1. Zr3Cu4Si4 (Immm), axes labelled in order of increasing length, a to c: r2SCAN meta-GGA lattice constant a 3.926 Å, lattice constant b 6.370 Å, lattice constant c 13.062 Å
2. polar orthorhombic (Pca21) ZrO2 with Ti on 12.5% of the cation sites, stress-free, one quasi-random Zr28Ti4O64 cell: HSE06 hybrid DFT (remark: not checked against measurements; uncertain, as one strain is very soft) Hill bulk modulus 129 GPa, Hill shear modulus 82 GPa
3. zinc-blende Si0.5Ge0.5, Mn in an interstitial position, ordered alloy, total magnetic moment 4 μB for q = +1 and 3 μB for q = 0: DD-r2SCAN (remark: the spin is unsure; such values missed their lab check) emission width at 0 K (electron capture at charge +1) 0.09 eV, emission width at 0 K (hole capture at charge 0) 0.08 eV
4. superlattice of alternating (111) layers of perovskite SrTiO3 and CaHfO3, 1/1 cation-layer stacking, stress-free: HSE06 on r2SCAN+rVV10 geometries (remark: not checked against measurements) energy relative to 0.5 perovskite SrTiO3 + 0.5 perovskite CaHfO3 124.6 meV per formula unit
5. aluminium nitride, Ge at the N position, charge 0, spin 1/2, about C1 symmetry, nucleus: N with 4 Al at 1.88 to 1.91 Å, 3.14 Å from the atom with the most spin, mean of 2 alike: r2SCAN on HSE06 geometries quadrupole coupling eQVzz/h of ¹⁴N 0.32 MHz, net spin on the atom (in its Voronoi cell) 0.073 electrons
6. silver bismuthate (R-3), relaxed using the r2SCAN functional: LAK (remark: its Fermi surface is small, so slight doping could change this greatly) product ρλ of resistivity and mean free path (constant mean free path, along a) 243 ×10⁻¹⁶ Ω m², product ρλ of resistivity and mean free path (constant mean free path, along c) 207 ×10⁻¹⁶ Ω m², product ρλ of resistivity and mean free path (constant mean free path, from the conductivity's mean over directions) 230 ×10⁻¹⁶ Ω m²
7. amorphous InGaZnO_x (In/Ga/Zn molar ratio 3/2/1), O atom (bonded to 1 In and 2 Ga at 1.83 to 2.12 Å), pristine structure from quench run 1: LAK on r2SCAN geometries (remark: such values missed their lab check; a learned potential made the glass) quadrupole coupling C_Q of ¹⁷O 3.13 MHz
8. amorphous InGaZnO_x (In/Ga/Zn molar ratio 2/1/1), Ga atom (bonded to 4 O; 2.83 Å from the defect) at interstitial H (charge -1; as H on metal; nearest metals Ga at 1.7 Å, Ga at 1.7 Å, Ga at 2.8 Å, Ga at 3.1 Å and Zn at 3.3 Å): r2SCAN meta-GGA (remark: such values missed their lab check; a learned potential made the glass; usually not the lowest form at this charge) quadrupole coupling C_Q of ⁷¹Ga 17.2 MHz, field-gradient asymmetry η 0.46
9. the (22-43)[1-100] symmetric tilt grain boundary in hcp Os: r2SCAN meta-GGA shortest Os-Os distance 2.40 Å
10. Si2N2O (amorphous), reaction Si-N + H2O → Si-OH + H-N of one molecule with one Si-N bond, one representative scissile bond of 1.75 Å making angles of 87° and 134° at N, first shells: 1 O and 3 N around the attacked Si, 3 Si around the leaving N: r2SCAN+rVV10 (remark: a learned potential made the glass; other bonds change too; the attacked bond doesn't fully break) zero-point correction to the reaction energy (from the free gas and the empty glass) 0.14 eV
11. an isolated pair of neutral Co and Cu atoms, lowest electronic state found, relative to the separate atoms: scalar-relativistic CCSD(T) (remark: not checked against measurements) interaction energy (0.6 Å apart) 631.2 eV, interaction energy (0.7 Å apart) 360.4 eV, interaction energy (1.1 Å apart) 48.87 eV, interaction energy (1.2 Å apart) 29.78 eV, interaction energy (1.3 Å apart) 18.47 eV, interaction energy (1.5 Å apart) 6.684 eV
12. gaseous Ta(N(CH3)2)I4: ωB97X-D3(BJ) dipole moment 4.32 D
13. gaseous Mo(CO)5(CNMe), name: pentacarbonyl(methyl isocyanide)molybdenum: ωB97M-V//ωB97X-D3(BJ) Mo 4d share of the orbital emptied by vertical ionization 65 %, O 2p share of the orbital emptied by vertical ionization 16 %, C 2p share of the orbital emptied by vertical ionization 12 %, N 2p share of the orbital emptied by vertical ionization 4 %, root-mean-square radius of the orbital emptied by vertical ionization 1.9 Å
14. carborundum (P6_3mc), SSSF (3,1) on (0001), 4H polytype, Zhdanov notation read towards the Si face, 3% tensile strain normal to the plane, work against the constant normal stress included: PBEsol on r2SCAN geometries step in an electron's potential energy across the fault (going towards the cation face) -0.002 eV
15. an isolated pair of neutral Ne and Cd atoms, lowest electronic state found, spin-unrestricted: scalar-relativistic r2SCAN expectation value of S² (0.2 Å apart) 2.02, expectation value of S² (0.25 Å apart) 2.01, expectation value of S² (0.3 Å apart) 2.01, expectation value of S² (0.35 Å apart) 2.01, expectation value of S² (0.4 Å apart) 2.06, expectation value of S² (0.45 Å apart) 2.07
16. the reaction Al(CH3CH(CH2)CH3)2* + TiF4* → Al(CH3CH(CH2)CH3)2F* + TiF3* on Al-terminated Al3Ti(110): optB88-vdW//rev-vdW-DF2 (remark: the same calculation in rev-vdW-DF2 missed its lab check; the barrier may be too low, as DFT didn't follow the whole path) activation barrier from the separately adsorbed reactants 1.12 eV
17. gas-phase reaction AlCl2(NHtBu) → AlCl2(NH2) + Me2C=CH2: ωB97M(2)//PBE0-D3(BJ) (remark: not checked against measurements) activation enthalpy at 298 K (one step) 305.9 kJ/mol
18. clean monoclinic HfO2(-111) surface, F atom (bonded to 3 Hf of the surface) of reacted F2 (split into 2 × F (on Hf)), areal coverage of 0.76 per square nanometer: r2SCAN+rVV10 (remark: other products may be lower) shortest bond length F-Hf (to the surface) 2.05 Å, longest bond length F-Hf (to the surface) 2.69 Å, height above the adsorbate-free surface's top heavy atom 0.2 Å
19. one layer of pseudomorphic Cu on Co(0001): RPBE (remark: the added element's arrangement is assumed) d-band centre of top-layer Cu relative to the Fermi level -2.39 eV
20. gas-phase reaction La(NEtMe)3 → LaH(NEtMe)2 + MeN=CHMe: ωB97M(2)//PBE0-D3(BJ) (remark: not checked against measurements) reaction enthalpy at 298 K 173.1 kJ/mol
21. tantalum(IV) carbide (Fm-3m), interstitial Co (Co_i) diffusion: r2SCAN meta-GGA Bader charge of Co (at the transition state) -0.17 e, magnetic moment of Co (at the transition state) 0.0 μB, relaxation volume (at the transition state) 17.0 Å³, shortest Co-C distance (at the transition state) 1.82 Å, shortest Co-Ta distance (at the transition state) 2.03 Å
22. a-In2O3, O atom (bonded to 4 In at 2.11 to 2.26 Å), pristine structure from quench run 1: LAK on r2SCAN geometries (remark: such values missed their lab check; a learned potential made the glass) quadrupole coupling C_Q of ¹⁷O 1.50 MHz
23. diamond cubic Si (Fd-3m), Ti on Si's site, neutral, 1e20 defects/cm³: r2SCAN + T-matrix and Boltzmann transport (remark: this method missed its lab check) mean phonon-defect scattering rate from the force-constant change alone (1 THz) 0.32 ns⁻¹, mean phonon-defect scattering rate from the force-constant change alone (1.5 THz) 1.8 ns⁻¹, mean phonon-defect scattering rate from the force-constant change alone (2 THz) 7.3 ns⁻¹, mean phonon-defect scattering rate from the force-constant change alone (3 THz) 160 ns⁻¹, mean phonon-defect scattering rate from the force-constant change alone (4 THz) 220 ns⁻¹, mean phonon-defect scattering rate from the force-constant change alone (6 THz) 120 ns⁻¹
24. substitutional Ni on Al sites at the θ-CuAl2 (101)[010] symmetric tilt boundary, segregant areal density 1.08 nm^-2: r2SCAN + Landauer transport (remark: this method missed its lab check on pure metals' clean boundaries; a lower structure of the clean boundary exists; may not be converged) specific resistance added to the clean boundary's -0.029 fΩ m², specific resistance 0.640 fΩ m², mean electron reflection probability 38.5 %, Landauer conductance per area 0.6009 ×10¹⁵ S/m²